DFT results

PBEsol run on CHf2In MAX phase, (0001) surface finished: E_surf = 1.83 J/m2
G0W0 from r²SCAN (with r²SCAN's spin-orbit coupling added) run on AlBi3S6 (space group P2_1/m) finished: theoretical spin-orbit-corrected G0W0 minimum direct gap = 1.86 eV, theoretical energy of the minimum direct gap above Eg in G₀W₀ with SO coupling = 0.12 eV
r2SCAN run on ScCoNiSn (space group F-43m), (111) surface finished: E_surf = 1.85 J/m2
r2SCAN run on La11LuO48Y12 (space group Cm), (1 1 -1) surface finished: E_surf = 0.98 J/m2
r²SCAN, against HSE06's band edges run on marcasite-type RuTe2 (space group Pnnm), H(i) finished: donor depth below Ec = 0.19 eV, min(ET − EV, EC − ET) for the deepest defect level = 0.19 eV, acceptor ionisation energy (EA − EV) = 0.88 eV, formation energy of interstitial H⁺ with the Fermi level at the valence band maximum = 1.15 eV
HSEsol run on Ca15Sb16Sr8V (space group Cm) finished: largest atomic magnetic moment = 2.66 μB, net magnetization = 0.03 T
derived from a search for surface states (r²SCAN) run on MgO5Sn2 (space group Cmcm) finished: semilocal Eg(surface)/Eg(bulk) = 98 %
r2SCAN run on BaNiSi2 (space group Cmcm) finished: ΔEf = -0.37 eV atom⁻¹
r2SCAN run on lead-tin yellow type I (O4Pb2Sn) (space group P4_2/mbc) finished: V/N = 17.6 Å^3/atom
r2SCAN run on La3Ni3Si7 (space group Amm2), (1 0 6) surface, no spin finished: E_surf = 1.38 J/m2
r²SCAN+D4 run on GeNb3Te6 (space group Pnma) finished: shear modulus = 23 GPa, modulus of elasticity in tension = 57 GPa
r²SCAN+D4 run on STaTe (space group P-3m1), (0001) surface finished: E_surf = 0.14 J/m2
r2SCAN run on Ge2OSc2Sr2 (space group I4/mmm) finished: calculated density = 4.48 g/cm^3, ΔE vs. competing phases = -78 meV per atom, cohesive energy per atom = 4.77 eV atom⁻¹, N(EF) = 0.04 per eV per atom
r2SCAN run on CS2Sc3 (space group Immm) finished: V/N = 16.1 Å^3/atom
PBEsol run on SbSc3Te2 (space group R-3m), (01-18) surface finished: WF = 3.54 eV
r²SCAN+rVV10 run on 1T-SiTe2 finished: calculated density = 5.62 g/cm^3, ΔE vs. competing phases = 121 meV per atom, cohesive energy per atom = 3.24 eV atom⁻¹, N(EF) = 0.49 per eV per atom; vs measured: SiTe2 (phase not stated): density 4.39 g/cm³
r2SCAN run on TiMoSi (space group Pnma) finished: V/N = 15.1 Å^3/atom
r²SCANh run on Cu18MgO36Sc17 (space group P-3m1) finished: magnetization M = 0.01 μ_B/atom
r2SCAN run on cubic MnO3Sr, (2 1 1) surface (remark: may be polar) finished: E_surf = 2.08 J/m2
r2SCAN run on Y7Pt3 (space group P63mc) finished: shear modulus = 19 GPa, modulus of elasticity in tension = 53 GPa
r2SCAN run on Ca6Ge2O (space group P21/c) finished: compression modulus = 36 GPa
r2SCAN run on Pd3Ru3Ta2 (space group Pmmm) finished: ΔEf = -0.32 eV atom⁻¹
r²SCAN+U run on MnO6PbTe (space group P312) finished: V/N = 13.6 Å^3/atom
r2SCAN run on Hf6N (space group P-31m) finished: ΔEf = -0.60 eV atom⁻¹
r²SCAN, against HSE06's band edges run on Al7GaO12 (space group R-3), Mn(Ga) finished: donor depth below Ec = 4.18 eV, acceptor ionisation energy (EA − EV) = 4.18 eV, min(ET − EV, EC − ET) for the deepest defect level = 3.22 eV
r2SCAN run on Au2Na3Pb (space group Fmm2), (0 0 1) surface finished: E_surf = 0.45 J/m2
PBE0 run on Mg16O24Sr7V (space group P1) finished: calculated density = 4.11 g/cm^3, ΔE vs. competing phases = 116 meV per atom
the study of doping limits (r²SCAN, against HSE06's band edges) run on monoclinic Cu2GeS3 finished: VBM-referenced Fermi energy at the hole-doping limit = -0.53 eV, n-type doping limit (E_CBM − EF) = 0.33 eV
r2SCAN run on orthorhombic NaO3Ta (space group Pnma) finished: calculated density = 7.16 g/cm^3, ΔE vs. competing phases = -56 meV per atom, cohesive energy per atom = 6.39 eV atom⁻¹; vs measured: density 7.119 g/cm³ (perovskite type, X-ray cell volume)
HSE06 run on BaZn(CO3)F2 (space group P63/m) finished: theoretical smallest direct band-gap energy Eg,dir = 7.11 eV, theoretical SOC-corrected band gap = 7.02 eV, calculated density = 4.88 g/cm^3, ΔE vs. competing phases = 6 meV per atom
r²SCAN+rVV10 run on LaMnC (space group P4/nmm) finished: V/N = 17.4 Å^3/atom
r2SCAN run on Nb36O96SnSr5 (space group Pm) finished: calculated density = 5.01 g/cm^3, ΔE vs. competing phases = 14 meV per atom, cohesive energy per atom = 6.68 eV atom⁻¹